Crystal, Space group, System, Method, Remark, Result
Si₃N₄/Si(001) interface, -, N atom (bonded to 3 Si at 1.65 to 1.78 Å; 2.8 Å from the defect's centre; 3.7 Å into the amorphous Si3N4 from the other interface) at an N vacancy (charge +1; 4.3 Å into the amorphous Si3N4 from the interface) in a stack, PBEsol ΔSCF on HSE06 geometries, atoms' shifts narrowly missed their lab check; one small model of the interface, N 1s chemical shift relative to the same atom in the absence of the defect 1.21 eV; initial-state contribution to the N 1s core-level shift relative to the same atom without the defect 1.42 eV; contribution of final-state screening to the nitrogen 1s XPS shift compared with the same atom without the defect -0.21 eV
AlSb, -, Cu_{Al} center, HSE06, this method missed its lab check, maximum stable charge state 0.00 e; q_min (lowest stable charge state) -2 e
Ge, -, "Pd_{Ge} center, net magnetization 1 μB (q = +1), 0 μB (q = 0)", HISS + one-dimensional multiphonon theory with HSE06 coupling, "the spin is unsure; such values missed their lab check badly, and real capture can be far faster", "hole trapping cross-section at 300 K, direct multiphonon mechanism, trap charge 0 before capture 6.3e-14 cm²"
the reaction CH3CH2OH* → CH3CHOH* + H* on Ru(0001) precovered with 5.9 CH3 per nm², -, 1.02 nm² cell, optB88-vdW//rev-vdW-DF2, not checked against measurements, reaction energy with each species adsorbed separately 0.00 eV
the aqueous cleavage of the Si-O bond of Si(OH)3-OH by F⁻, -, "6 further explicit waters, etchant at 1 mol/L, associative path", B3LYP-D4/C-PCM, this method missed its lab check, ΔG(lower → upper point) at T = 25 °C using the barrier-determining pair from ωB97M-V 66.6 kJ/mol
β-Si3N4(0001) with 6.0 NH2 and 6.0 NH per nm², -, "reaction N-Zr(NMe2)3* + N2H4 → N-Zr(NMe2)2(NHNH2)* + HNMe2 (co-reactant's ligand exchange; following N-H* + Zr(NMe2)4 → N-Zr(NMe2)3* + HNMe2; the grafted Zr is bonded to one NH and one NH2 of the surface), 1.50 nm² cell", HSE06-D3(BJ)//r²SCAN+rVV10 with a ωB97M-V cluster correction, not checked against measurements, "ΔE from infinitely separated reactants to infinitely separated products -0.15 eV; energy of the adsorbed products relative to the separated reactants, prior to desorption -0.19 eV; desorption energy E_des of the gaseous product 0.04 eV"
baddeleyite (ZrO₂), -, "C_{O}–Mg_{Zr} center, defect charge -1, S = 1/2, O position (3 × Zr, d_avg = 2.09 Å), ~C1 point symmetry", HSE06, this charge is never the stable one, summed spin population Σρ(C) 0.60 electrons; summed spin population Σρ(Mg) 0.00 electrons; summed spin population Σρ(O) 0.23 electrons; summed spin population Σρ(Zr) 0.17 electrons
monoclinic HfO₂, -, "Ca_{Hf}–W_{Hf} center, charge +1, spin 1/2, about C1 symmetry, nucleus: W with 7 O at 1.81 to 2.30 Å, part of the defect, 3.76 Å from the atom with the most spin", r²SCAN on HSE06 geometries, this charge is never the stable one, N↑ − N↓ in the atom's Voronoi cell -0.001 electrons
rutile SnO₂, P4₂/mnm, "N_{O}–N_{O} center, charge +1, spin 1/2, about C1 symmetry, nucleus: N with 1 N at 1.42 Å and 2 Sn at 2.09 to 2.13 Å, part of the defect and with the most spin", DD-PBE0 on HSE06 geometries, this charge is never the stable one, isotropic hyperfine parameter A_iso of ¹⁴N 33.5 MHz; dipolar hyperfine coupling T of ¹⁴N (A∥ = A_iso + 2T) 34.1 MHz; quadrupolar coupling constant CQ for nitrogen-14 -4.32 MHz; N↑ − N↓ in the atom's Voronoi cell 0.670 electrons
"hydroxylated α-Al2O3(0001), with 15.3 bridging OH per nm²", -, "band of the O-H stretch of weakly hydrogen-bonded OH bonded to two Al (the lower in wavenumber of 2 such; 2 modes per cell) at the reacting site after the step Ru(chd)(CO)3 → Ru(chd)(CO)2* + CO (chd = 1,3-cyclohexadiene), 1.4 nm² cell", r²SCAN+rVV10, such values missed their lab check in r2SCAN+rVV10; the product may have lower forms, harmonic vibrational frequency of the band's lowest mode 3744 cm⁻¹; harmonic wavenumber of the highest mode in the band 3761 cm⁻¹
ZrSiO₄, I4₁/amd, "Y_{Zr}–Y_{Zr} center, charge -1, spin 1/2, about Cs symmetry, nucleus: Y with 8 O at 2.22 to 2.47 Å, part of the defect, 2.47 Å from the atom with the most spin", HSE06, the isotropic part lacks core polarization, ⁸⁹Y HFC principal value (smallest in magnitude) 2.82 MHz; intermediate-magnitude principal value of the ⁸⁹Y hyperfine tensor 2.90 MHz; largest-magnitude principal component of A(⁸⁹Y) 3.04 MHz
Mg ad-cluster of 6 atoms on Pt(111), -, prior to any reaction with the substrate, PBEsol, "the same calculation in r2SCAN+rVV10 missed its lab check; a larger cell may hold a lower, longer shape", energy of the heaped or upright form relative to the flat-lying form 1.52 eV
gaseous CoMe(CO)4, -, name: tetracarbonyl(methyl)cobalt, G0W0@ωB97X-D3(BJ)//ωB97X-D3(BJ), not checked against measurements, "binding energy of occupied level 13, counted from the highest, with levels of like energy grouped 35.1 eV"
Si(100)-(2×1) with Br-saturated dimers (1 Br on each dimer Si), -, "one impact of a neutral 5 eV F atom, normal-incidence trajectory, lateral offset 0.93 Å from Br (2.1 Å above top) and 0.70 Å from Si (at top), T = 0 K, depths from the top host atom (positive into the slab)", r²SCAN molecular dynamics, "one trajectory, not a mean", depth z of the projectile 1.2 fs into the simulation -5.36 Å; depth z of the projectile 9.6 fs into the simulation -4.73 Å; depth z of the projectile 18 fs into the simulation -4.10 Å; depth z of the projectile 26.4 fs into the simulation -3.47 Å; depth z of the projectile 30.9 fs into the simulation -3.22 Å; depth z of the projectile 38.3 fs into the simulation -3.05 Å
the aqueous cleavage of the Ga-N bond of Ga(OH)2(H2O)-NHGa(OH)2(H2O) (a cluster model of GaN) by H2SO4, -, "3 further explicit waters, etchant at 1 mol/L, its parts already together, a path on which the metal first binds the new group", ωB97M-V/SMD//B3LYP-D4, "this method missed its lab check; the metal has fewer neighbors than in many solids, so may react far more easily than its film; the metal may hold too few waters; ωB97M-V's barriers on metals are below measured ones; forms with a further bridge, which can be much lower, were left out", contribution of the gas-phase electronic energy to Δ‡G at T = 25 °C 29.8 kJ/mol; contribution of implicit solvation to the free energy of activation at 25 °C 66.2 kJ/mol; contribution of the zero-point energy change to the free energy of activation at 25 °C -11.4 kJ/mol; thermal enthalpy contribution to ΔG‡ at 25 °C 2.5 kJ/mol; entropy correction (-TΔS) to the Gibbs activation energy at 25 °C -6.8 kJ/mol
rutile GeO2 (P42/mnm) with Cl on 1.04% of the O sites (7.5×10²⁰ cm⁻³), -, "periodic array of neutral dopants, at the undoped r2SCAN lattice, no spin-orbit coupling", r²SCAN, not checked against measurements, EF − E_CBM of the pure host at equal electron concentration with a homogeneous compensating background charge 0.897 eV